Relaxed structures from a DFT study of interstitial H in amorphous Sn-Zn oxide (Sn:Zn = 1:1)

They can include metastable forms and reference structures, such as a clean host or a free molecule. Learned potentials proposed many of the starting structures, and made any amorphous part.

A periodic cell (HO93Sn31Zn31, charge -1), relaxed in r2SCAN:
156
Lattice="12.4516 0 0 0 12.4516 0 0 0 12.4516" pbc="T T T"
Sn 3.914 3.192 0.027
O 7.066 4.879 0.204
Zn 8.875 7.694 0.35
Zn 5.839 9.2 0.341
O 2.057 3.94 0.402
Sn 4.081 11.89 0.402
Zn 2.14 9.651 0.467
Zn 11.961 8.371 0.681
O 10.203 9.074 0.69
O 6.083 11.259 0.665
O 3.668 1.382 0.902
O 9.369 3.188 0.939
O 10.143 6.26 0.927
O 4.099 6.884 1.014
O 6.963 7.678 1.11
O 11.958 4.397 1.281
O 0.587 6.766 1.293
H 4.345 7.781 1.326
O 7.17 1.603 1.414
O 0.717 0.735 1.482
Sn 0.695 2.783 1.471
Sn 5.879 5.799 1.468
Sn 7.7 11.957 1.645
O 4.631 4.176 1.731
O 9.672 12.16 2.04
Zn 2.31 6.941 2.13
O 8.112 9.985 2.234
O 5.264 9.287 2.326
O 12.239 10.309 2.308
O 3.573 11.572 2.342
O 2.3 8.948 2.426
Sn 10.215 10.177 2.365
Zn 8.904 3.993 2.626
Sn 11.53 6.058 2.571
Zn 3.111 0.959 2.853
O 2.145 2.841 2.996
Zn 0.217 12.053 2.959
Zn 10.318 1.252 3.117
O 7.001 4.203 3.119
Sn 6.953 8.554 3.116
O 11.867 2.524 3.161
O 5.871 6.702 3.234
O 11.299 7.956 3.172
Sn 6.73 2.037 3.389
O 6.962 0.001 3.487
O 10.04 5.113 3.539
O 2.9 5.711 3.463
Sn 3.771 9.891 3.486
O 4.718 2.028 3.6
Sn 3.783 3.896 3.683
Zn 0.513 8.985 3.761
O 8.8 2.271 3.858
O 1.571 0.425 4.145
O 8.197 7.281 4.104
O 11.242 0.05 4.261
O 0.027 5.479 4.349
O 9.871 9.937 4.347
Zn 0.903 2.225 4.498
Zn 11.277 3.942 4.505
Sn 6.876 5.664 4.657
Zn 9.941 7.941 4.667
O 4.439 8.387 4.738
O 6.718 9.67 4.887
O 4.915 5.081 5.015
O 1.615 7.776 4.977
O 3.329 10.946 5.12
Sn 3.41 6.692 5.157
Zn 7.175 11.556 5.212
O 0.182 10.281 5.33
O 6.65 2.222 5.425
O 3.369 3.012 5.56
Sn 10.731 11.233 5.661
Zn 4.679 1.601 5.816
Sn 8.553 2.691 5.881
O 8.144 4.65 5.85
Sn 1.456 11.867 5.859
O 10.523 2.951 5.998
Sn 0.372 6.573 6.108
O 0.709 3.059 6.171
O 11.048 7.516 6.155
O 2.164 5.551 6.325
O 8.807 11.859 6.341
O 6.68 6.73 6.425
Sn 5.913 8.608 6.401
O 5.693 12.353 6.438
O 2.929 0.604 6.741
O 12.164 12.349 6.875
O 4.172 7.252 6.971
Sn 2.443 3.77 7.145
Sn 4.02 11.409 7.117
Zn 8.546 5.746 7.337
Zn 0.159 9.622 7.326
O 10.497 9.996 7.305
O 2.014 10.562 7.364
Sn 11.734 3.45 7.591
O 12.107 5.392 7.599
O 4.712 9.645 7.58
O 8.239 2.018 7.732
O 1.011 7.881 7.732
Zn 2.9 8.554 7.677
O 7.395 9.341 7.731
Zn 5.314 5.951 7.843
Zn 6.64 0.919 7.908
Zn 10.507 8.091 7.946
O 4.104 4.447 8.218
Sn 8.797 10.899 8.182
O 9.819 4.521 8.327
O 8.938 7.144 8.441
O 5.091 1.813 8.576
O 1.177 3.346 8.64
Zn 11.728 0.467 8.682
O 10.929 2.268 8.992
O 7.249 11.929 9.074
O 3.642 11.502 9.164
Sn 8.94 3.038 9.334
Zn 11.06 5.785 9.35
Zn 1.683 11.259 9.285
O 10.137 12.009 9.273
O 6.993 4.09 9.357
O 6.104 6.844 9.371
O 0.172 10.033 9.377
Sn 7.615 8.259 9.525
O 2.835 8.73 9.635
Sn 5.086 3.463 9.712
O 11.412 7.64 9.68
Zn 3.919 0.813 9.802
O 9.047 9.717 9.839
O 0.869 0.486 9.921
Sn 0.886 8.132 9.949
Zn 4.237 9.914 10.247
Zn 1.274 2.572 10.347
Zn 10.919 10.304 10.334
O 3.275 2.463 10.591
Zn 7.304 5.582 10.682
O 1.87 6.464 10.718
O 6.245 9.577 10.688
O 8.467 1.729 10.825
Sn 3.913 6.873 10.892
O 8.973 4.26 11.018
O 11.809 4.971 10.982
Sn 6.794 11.505 10.967
Zn 9.745 0.256 11.096
O 8.175 7.221 11.118
O 5.05 12.421 11.141
O 4.414 4.822 11.174
O 5.767 2.65 11.571
O 0.775 8.896 11.844
O 11.26 11.693 11.766
O 0.175 2.214 11.921
Sn 0.499 0.199 11.966
Zn 0.96 5.449 12.099
O 2.158 11.556 12.098
O 8.349 11.81 12.112
Sn 7.633 2.899 12.312
Sn 10.452 4.584 12.347
O 4.011 9.839 12.268

A periodic cell (HO93Sn31Zn31, charge -1), relaxed in HSE06:
156
Lattice="12.4516 0 0 0 12.4516 0 0 0 12.4516" pbc="T T T"
Sn 3.92 3.187 0.032
O 7.049 4.885 0.213
Zn 5.833 9.206 0.346
O 2.067 3.923 0.412
Zn 8.883 7.687 0.35
Zn 2.14 9.66 0.45
Sn 4.084 11.888 0.405
O 10.186 9.076 0.741
O 6.075 11.265 0.675
Zn 11.97 8.405 0.762
O 3.693 1.377 0.9
O 9.353 3.211 0.934
O 10.16 6.251 0.93
O 4.123 6.904 1.035
O 6.965 7.684 1.12
O 11.955 4.37 1.282
O 0.599 6.742 1.302
O 7.178 1.626 1.423
H 4.375 7.781 1.387
O 0.699 0.737 1.474
Sn 0.705 2.772 1.468
Sn 5.871 5.806 1.469
Sn 7.678 11.978 1.643
O 4.628 4.186 1.731
O 9.643 12.175 2.032
Zn 2.318 6.943 2.144
O 5.252 9.263 2.333
O 8.088 10.017 2.26
O 12.206 10.303 2.305
O 3.59 11.563 2.341
O 2.296 8.954 2.434
Sn 10.186 10.219 2.369
Zn 8.895 4.008 2.63
Sn 11.554 6.032 2.57
Zn 3.132 0.955 2.854
O 2.161 2.834 2.988
Zn 0.213 12.048 2.953
Zn 10.311 1.257 3.137
O 7 4.202 3.141
Sn 6.953 8.555 3.11
O 11.884 2.513 3.163
O 5.883 6.698 3.225
O 11.337 7.918 3.166
Sn 6.738 2.052 3.397
O 6.966 0.025 3.486
O 10.059 5.11 3.525
O 2.903 5.705 3.475
Sn 3.767 9.881 3.484
O 4.731 2.049 3.605
Sn 3.788 3.9 3.682
Zn 0.503 8.976 3.772
O 8.8 2.287 3.875
O 1.567 0.408 4.144
O 8.185 7.285 4.098
O 11.214 0.011 4.244
O 9.892 9.917 4.336
O 0.032 5.471 4.355
Zn 0.928 2.219 4.49
Zn 11.284 3.933 4.497
Zn 9.958 7.916 4.637
Sn 6.864 5.676 4.657
O 4.427 8.375 4.731
O 6.7 9.663 4.879
O 4.911 5.087 5
O 1.617 7.757 4.984
O 3.321 10.927 5.11
Sn 3.405 6.687 5.162
Zn 7.164 11.554 5.208
O 0.185 10.281 5.324
O 6.663 2.22 5.426
O 3.373 3.027 5.565
Sn 10.733 11.21 5.658
Zn 4.684 1.611 5.818
Sn 8.546 2.724 5.885
O 8.124 4.668 5.851
Sn 1.453 11.857 5.85
O 10.508 2.975 6.003
Sn 0.373 6.567 6.107
O 11.051 7.492 6.146
O 0.71 3.052 6.166
O 2.162 5.551 6.33
O 8.811 11.822 6.34
O 6.658 6.746 6.404
Sn 5.901 8.608 6.388
O 5.685 12.354 6.446
O 2.928 0.587 6.713
O 12.162 12.338 6.854
O 4.16 7.25 6.965
Sn 2.44 3.78 7.139
Sn 4.013 11.406 7.099
Zn 8.56 5.748 7.343
Zn 0.167 9.622 7.329
O 10.505 9.991 7.303
O 2.007 10.572 7.355
O 4.694 9.644 7.54
Sn 11.742 3.439 7.573
O 12.114 5.37 7.587
O 8.24 2.05 7.728
O 0.999 7.876 7.73
Zn 2.888 8.546 7.683
O 7.366 9.354 7.737
Zn 5.3 5.962 7.849
Zn 6.654 0.919 7.913
Zn 10.516 8.076 7.94
O 4.102 4.434 8.223
Sn 8.795 10.885 8.175
O 9.819 4.533 8.342
O 8.919 7.177 8.412
O 5.113 1.824 8.589
O 1.187 3.331 8.619
Zn 11.719 0.466 8.666
O 10.924 2.275 8.961
O 3.653 11.505 9.14
O 7.27 11.932 9.084
Sn 8.937 3.06 9.336
Zn 1.69 11.254 9.274
O 10.128 12.003 9.259
O 6.987 4.082 9.381
Zn 11.116 5.756 9.359
O 6.127 6.843 9.361
O 0.171 10.026 9.385
Sn 7.613 8.261 9.513
O 2.806 8.753 9.636
Sn 5.084 3.465 9.722
O 11.43 7.618 9.666
Zn 3.956 0.807 9.797
O 9.04 9.718 9.825
O 0.862 0.471 9.917
Sn 0.877 8.143 9.968
Zn 4.229 9.915 10.245
Zn 1.302 2.544 10.325
Zn 10.916 10.327 10.32
O 3.295 2.453 10.6
Zn 7.308 5.598 10.684
O 1.856 6.476 10.726
O 6.243 9.582 10.685
O 8.48 1.765 10.826
Sn 3.891 6.857 10.896
O 8.975 4.273 11.026
O 11.809 4.944 11.004
Sn 6.79 11.492 10.959
Zn 9.725 0.259 11.082
O 8.172 7.244 11.111
O 5.055 12.398 11.146
O 4.397 4.808 11.176
O 5.771 2.661 11.582
O 11.26 11.718 11.752
O 0.214 2.204 11.917
O 0.755 8.886 11.865
Sn 0.498 0.203 11.961
Zn 0.958 5.442 12.111
O 2.156 11.576 12.113
O 8.317 11.839 12.108
Sn 7.631 2.916 12.31
O 4.008 9.855 12.266
Sn 10.447 4.588 12.355

A periodic cell (HO93Sn31Zn31, charge -1), relaxed in r2SCAN:
156
Lattice="12.4516 0 0 0 12.4516 0 0 0 12.4516" pbc="T T T"
Sn 3.94 3.2 0.043
O 7.13 4.888 0.292
O 2.083 3.933 0.415
Zn 8.847 7.726 0.367
Sn 4.06 11.917 0.436
O 4.144 6.979 0.504
Zn 5.656 9.161 0.499
Zn 2.085 9.685 0.533
Zn 11.896 8.189 0.576
O 10.225 9.081 0.664
O 6.071 11.289 0.691
O 3.655 1.408 0.927
O 10.254 6.345 0.857
O 9.414 3.175 0.971
O 6.968 7.766 1.138
O 12.001 4.425 1.325
Sn 5.788 5.957 1.312
O 0.674 6.769 1.339
O 0.733 0.747 1.534
O 7.183 1.572 1.464
Sn 0.714 2.788 1.508
O 4.646 4.245 1.716
Sn 7.717 11.917 1.701
Zn 2.554 7.027 1.897
O 9.701 12.136 2.088
O 8.173 9.966 2.278
Sn 10.271 10.149 2.376
O 12.286 10.332 2.353
O 3.54 11.599 2.373
O 2.335 8.957 2.465
O 5.356 9.447 2.463
Sn 11.597 6.077 2.613
Zn 8.918 3.929 2.674
Zn 3.119 0.989 2.897
O 2.142 2.88 3.034
Zn 0.236 12.068 3.016
Zn 10.335 1.218 3.157
O 11.852 2.533 3.178
O 7.037 4.103 3.21
O 5.899 6.682 3.181
O 11.309 7.968 3.205
Sn 6.989 8.562 3.162
Sn 6.734 1.997 3.449
O 3.004 5.813 3.375
O 10.053 5.126 3.5
Sn 3.779 9.935 3.525
O 6.963 12.41 3.54
O 4.721 2.048 3.608
Sn 3.806 3.933 3.67
Zn 0.543 9.001 3.756
O 8.816 2.215 3.915
O 8.242 7.272 4.121
O 1.599 0.432 4.2
O 11.287 0.078 4.346
O 0.017 5.482 4.409
O 9.911 9.937 4.377
Zn 0.873 2.209 4.499
Zn 11.248 3.944 4.519
Sn 6.976 5.655 4.582
Zn 9.981 7.958 4.727
O 4.441 8.41 4.784
O 6.793 9.618 4.974
O 4.96 5.128 5.067
Sn 3.334 6.771 5.12
O 1.564 7.815 5.056
O 3.319 10.944 5.184
Zn 7.185 11.526 5.27
O 0.192 10.274 5.389
O 6.64 2.157 5.492
O 3.407 3.043 5.568
Sn 10.743 11.225 5.707
Zn 4.668 1.584 5.863
Sn 8.546 2.661 5.921
O 8.124 4.619 5.901
Sn 1.457 11.866 5.914
O 10.517 2.955 6.025
O 0.683 3.045 6.168
Sn 0.355 6.56 6.163
O 2.171 5.538 6.294
O 11.027 7.492 6.262
O 6.687 6.664 6.442
Sn 5.916 8.563 6.439
O 8.823 11.855 6.399
O 5.699 12.303 6.499
O 2.944 0.604 6.804
O 12.174 12.332 6.949
O 4.205 7.176 7.011
Sn 2.386 3.726 7.131
Zn 5.18 5.448 7.062
Sn 4.019 11.381 7.166
Zn 0.144 9.598 7.377
O 10.499 9.964 7.36
O 2.013 10.548 7.439
Zn 8.409 5.659 7.481
Sn 11.722 3.428 7.609
O 4.668 9.584 7.623
O 12.185 5.36 7.661
Zn 2.937 8.506 7.748
O 8.237 2.026 7.791
O 1.072 7.875 7.831
O 7.346 9.356 7.807
Zn 6.663 0.877 7.945
Zn 10.366 8.046 8.037
O 4.072 4.387 8.178
Sn 8.822 10.91 8.245
O 9.85 4.531 8.362
O 5.146 1.83 8.609
O 1.155 3.277 8.647
O 8.751 7.119 8.556
Zn 11.735 0.477 8.738
H 5.106 7.258 8.755
O 10.927 2.263 9.037
O 3.634 11.503 9.217
O 7.281 11.929 9.155
O 7.018 4.247 9.32
Zn 1.657 11.317 9.307
O 10.164 11.995 9.343
Sn 8.984 3.025 9.376
Zn 11.153 5.719 9.392
O 0.216 10 9.447
O 5.574 7.152 9.607
Sn 7.546 8.369 9.622
Sn 5.133 3.512 9.691
O 11.392 7.594 9.711
Zn 3.93 0.853 9.809
O 3.036 8.473 9.816
O 9.097 9.678 9.873
O 0.867 0.511 9.976
Sn 0.877 8.088 9.974
Zn 4.245 9.964 10.293
Zn 1.282 2.614 10.403
Zn 10.946 10.31 10.412
O 3.299 2.528 10.594
O 1.826 6.365 10.716
O 6.224 9.636 10.724
Zn 7.461 5.494 10.786
O 8.46 1.742 10.878
Sn 3.791 6.787 10.903
O 9.033 4.263 11.041
O 11.86 4.918 11.026
O 4.48 4.897 11.117
Sn 6.771 11.553 11.06
O 5.03 0.034 11.184
Zn 9.743 0.262 11.16
O 7.93 7.249 11.19
O 5.791 2.732 11.573
O 11.264 11.696 11.828
O 0.805 8.809 11.868
Sn 0.49 0.221 12.021
O 0.167 2.233 11.969
O 2.129 11.558 12.141
Zn 0.958 5.433 12.2
O 8.366 11.794 12.168
O 3.967 9.878 12.288
Sn 7.641 2.884 12.402
Sn 10.493 4.576 12.396

A periodic cell (HO93Sn31Zn31, charge -1), relaxed in r2SCAN:
156
Lattice="12.4516 0 0 0 12.4516 0 0 0 12.4516" pbc="T T T"
Sn 3.874 3.182 0.05
O 7.024 4.902 0.23
O 2.012 3.934 0.397
Zn 8.786 7.736 0.354
Sn 4.069 11.891 0.411
Zn 5.633 9.118 0.494
Zn 2.106 9.662 0.478
O 4.033 6.863 0.701
Zn 11.932 8.371 0.688
O 10.165 9.082 0.669
O 6.055 11.246 0.662
O 3.669 1.384 0.914
O 9.323 3.22 0.917
O 10.098 6.308 0.883
O 6.901 7.723 1.106
O 11.92 4.425 1.222
Sn 5.723 5.915 1.348
O 0.591 6.792 1.308
O 7.15 1.575 1.433
O 0.698 0.749 1.474
Sn 0.658 2.793 1.454
O 4.636 4.168 1.724
Sn 7.668 11.901 1.681
Zn 2.456 6.977 1.962
O 9.647 12.138 2.051
O 8.115 9.948 2.285
O 12.232 10.293 2.295
O 3.522 11.564 2.335
O 2.299 8.955 2.411
O 5.348 9.46 2.447
Sn 10.206 10.157 2.372
Sn 11.525 6.072 2.557
Zn 8.874 3.948 2.65
Zn 3.12 0.962 2.869
Zn 0.241 12.032 2.939
O 2.133 2.856 2.971
Zn 10.306 1.226 3.12
O 11.834 2.546 3.131
O 7.002 4.097 3.189
O 5.865 6.664 3.187
O 11.26 7.97 3.153
Sn 6.931 8.54 3.191
Sn 6.728 1.994 3.434
O 2.942 5.755 3.39
O 10.03 5.102 3.489
Sn 3.75 9.884 3.505
O 6.951 12.409 3.525
O 4.716 2.016 3.612
Sn 3.786 3.908 3.66
Zn 0.518 8.977 3.737
O 8.804 2.224 3.896
O 1.579 0.431 4.132
O 8.204 7.236 4.079
O 11.278 0.051 4.236
O 12.439 5.494 4.34
Zn 0.885 2.221 4.445
O 9.877 9.952 4.366
Zn 11.241 3.946 4.5
Sn 6.886 5.615 4.615
Zn 9.919 7.952 4.667
O 4.441 8.389 4.736
O 4.916 5.072 5.016
O 1.603 7.801 4.968
O 6.773 9.591 5.007
Sn 3.409 6.71 5.117
O 3.338 10.969 5.12
O 0.2 10.299 5.323
Zn 7.184 11.502 5.265
O 6.65 2.157 5.483
O 3.355 3.009 5.52
Sn 10.757 11.257 5.652
Zn 4.657 1.585 5.829
Sn 8.542 2.656 5.925
O 8.153 4.615 5.858
Sn 1.48 11.889 5.856
O 10.515 2.924 6.007
O 0.69 3.072 6.109
Sn 0.368 6.595 6.082
O 11.067 7.579 6.141
O 2.134 5.55 6.245
O 8.851 11.963 6.345
O 6.733 6.666 6.395
O 5.72 12.319 6.49
Sn 5.976 8.537 6.551
O 2.974 0.614 6.733
O 12.186 12.403 6.841
O 4.193 7.172 6.955
Sn 2.409 3.775 7.08
Sn 4.031 11.38 7.112
Zn 0.206 9.615 7.293
O 10.519 10.054 7.317
Zn 8.479 5.68 7.406
O 2.023 10.592 7.363
Sn 11.76 3.456 7.548
O 12.069 5.407 7.558
O 4.699 9.608 7.598
Zn 5.378 5.76 7.726
O 1.03 7.867 7.742
Zn 2.94 8.464 7.723
O 7.527 9.457 7.731
O 8.19 2.116 7.839
Zn 10.49 8.131 7.914
Zn 6.621 0.923 7.956
O 3.95 4.458 8.205
Sn 8.861 11.012 8.2
O 9.823 4.462 8.361
O 8.945 7.129 8.461
O 5.101 1.882 8.586
O 1.159 3.341 8.594
Zn 11.837 0.382 8.685
O 6.062 7.44 8.804
O 11.082 2.233 8.992
O 7.3 11.986 9.141
O 6.551 4.676 9.176
O 3.712 11.518 9.154
Zn 11.045 5.807 9.305
O 0.143 10.061 9.338
Zn 1.763 11.167 9.329
O 10.164 12.119 9.303
Sn 9.202 2.874 9.396
H 5.323 7.653 9.4
Sn 7.742 8.4 9.522
O 2.73 8.899 9.638
Sn 4.958 3.537 9.701
O 11.391 7.655 9.66
Zn 3.944 0.829 9.788
O 0.934 0.443 9.925
O 9.147 9.796 9.874
Sn 0.849 8.176 9.958
Zn 4.264 9.907 10.239
Zn 1.255 2.549 10.301
Zn 10.982 10.302 10.402
O 3.246 2.453 10.596
O 6.252 9.597 10.626
Zn 7.319 5.545 10.728
O 1.781 6.525 10.829
O 8.521 1.707 10.893
O 8.857 4.228 10.95
O 11.715 4.953 10.951
Sn 3.793 6.789 11.043
Sn 6.763 11.498 11.01
O 8.002 7.249 11.104
O 5.046 0.017 11.171
Zn 9.744 0.184 11.185
O 4.287 4.791 11.23
O 5.771 2.706 11.499
O 0.699 8.979 11.836
O 11.29 11.673 11.811
O 0.155 2.208 11.889
Sn 0.517 0.207 11.962
Zn 0.855 5.434 12.147
O 2.16 11.557 12.106
O 3.981 9.841 12.249
O 8.33 11.765 12.151
Sn 7.576 2.888 12.346
Sn 10.362 4.625 12.329

A periodic cell (HO93Sn31Zn31, charge -1), relaxed in HSE06:
156
Lattice="12.4516 0 0 0 12.4516 0 0 0 12.4516" pbc="T T T"
Sn 3.879 3.179 0.057
O 7.009 4.905 0.239
O 2.019 3.914 0.407
Zn 8.791 7.725 0.353
Sn 4.074 11.89 0.415
Zn 5.633 9.13 0.508
Zn 2.11 9.673 0.469
O 4.041 6.853 0.7
O 10.148 9.08 0.721
O 6.054 11.256 0.67
Zn 11.938 8.403 0.752
O 3.699 1.38 0.911
O 9.309 3.242 0.908
O 10.113 6.298 0.879
O 6.9 7.726 1.119
O 11.918 4.398 1.227
O 0.598 6.768 1.312
O 7.159 1.6 1.442
Sn 5.719 5.92 1.353
O 0.687 0.748 1.466
Sn 0.666 2.78 1.452
O 4.633 4.176 1.726
Sn 7.651 11.922 1.682
Zn 2.459 6.973 1.975
O 9.623 12.15 2.049
O 8.094 9.98 2.311
O 12.201 10.286 2.296
O 3.537 11.557 2.332
O 2.298 8.959 2.416
Sn 10.18 10.193 2.38
O 5.343 9.45 2.46
Zn 8.863 3.969 2.648
Sn 11.55 6.048 2.555
Zn 3.137 0.958 2.866
Zn 0.232 12.028 2.933
O 2.151 2.846 2.961
Zn 10.298 1.229 3.144
O 11.853 2.531 3.133
O 7.002 4.104 3.212
O 5.87 6.664 3.18
O 11.293 7.931 3.151
Sn 6.931 8.542 3.188
Sn 6.737 2.01 3.442
O 2.943 5.745 3.403
O 10.05 5.098 3.472
Sn 3.746 9.874 3.503
O 6.958 12.435 3.524
O 4.73 2.033 3.62
Sn 3.789 3.91 3.658
Zn 0.506 8.965 3.746
O 8.804 2.245 3.91
O 1.574 0.412 4.131
O 8.187 7.239 4.079
O 11.25 0.011 4.225
O 12.444 5.485 4.345
Zn 0.914 2.215 4.436
O 9.898 9.927 4.359
Zn 11.25 3.936 4.488
Sn 6.867 5.63 4.619
Zn 9.937 7.923 4.643
O 4.421 8.376 4.725
O 4.91 5.077 5.001
O 1.6 7.782 4.975
O 6.753 9.582 5.004
Sn 3.401 6.706 5.12
O 3.328 10.951 5.112
O 0.203 10.294 5.321
Zn 7.173 11.5 5.263
O 6.665 2.16 5.485
O 3.353 3.024 5.521
Sn 10.759 11.231 5.653
Zn 4.655 1.59 5.822
Sn 1.477 11.876 5.846
Sn 8.534 2.699 5.925
O 8.138 4.641 5.857
O 10.501 2.949 6.011
O 0.688 3.068 6.098
Sn 0.368 6.586 6.083
O 11.057 7.533 6.145
O 2.132 5.55 6.249
O 8.858 11.919 6.346
O 6.71 6.679 6.387
Sn 5.966 8.537 6.544
O 5.711 12.323 6.495
O 2.974 0.598 6.703
O 12.186 12.386 6.824
O 4.183 7.17 6.947
Sn 2.4 3.782 7.071
Sn 4.025 11.38 7.096
Zn 0.215 9.614 7.299
O 10.527 10.041 7.316
Zn 8.495 5.698 7.405
O 2.019 10.604 7.356
Sn 11.768 3.443 7.53
O 12.099 5.379 7.556
O 4.681 9.608 7.559
Zn 5.358 5.771 7.745
O 1.022 7.862 7.74
Zn 2.931 8.455 7.727
O 7.502 9.471 7.735
O 8.2 2.149 7.832
Zn 10.495 8.114 7.92
Zn 6.638 0.93 7.957
O 3.936 4.437 8.207
Sn 8.86 10.996 8.194
O 9.832 4.482 8.366
O 8.918 7.161 8.448
O 5.127 1.895 8.607
O 1.163 3.304 8.569
Zn 11.83 0.384 8.669
O 6.048 7.459 8.809
O 11.065 2.239 8.962
O 3.722 11.522 9.131
O 7.323 11.994 9.149
O 6.517 4.693 9.196
Zn 11.119 5.775 9.313
O 0.147 10.051 9.347
Zn 1.769 11.165 9.316
O 10.165 12.1 9.291
Sn 9.207 2.904 9.389
H 5.32 7.659 9.415
Sn 7.729 8.409 9.514
O 2.714 8.913 9.637
Sn 4.947 3.542 9.71
O 11.416 7.629 9.651
Zn 3.981 0.825 9.785
O 0.924 0.427 9.925
O 9.138 9.794 9.861
Sn 0.849 8.185 9.976
Zn 4.257 9.913 10.241
Zn 1.281 2.521 10.285
Zn 10.977 10.336 10.376
O 3.264 2.444 10.606
O 6.253 9.612 10.618
Zn 7.32 5.556 10.739
O 1.782 6.535 10.835
O 8.537 1.749 10.884
O 8.866 4.247 10.951
O 11.725 4.922 10.972
Sn 3.788 6.774 11.049
Sn 6.764 11.495 11.002
O 7.982 7.274 11.098
Zn 9.73 0.195 11.168
O 4.265 4.778 11.233
O 5.05 12.444 11.174
O 5.775 2.722 11.507
O 11.288 11.697 11.798
O 0.188 2.196 11.887
O 0.692 8.964 11.856
Sn 0.517 0.206 11.958
O 2.162 11.577 12.12
O 8.303 11.808 12.149
Zn 0.863 5.427 12.154
Sn 7.576 2.9 12.343
Sn 10.365 4.625 12.335
O 3.984 9.856 12.25
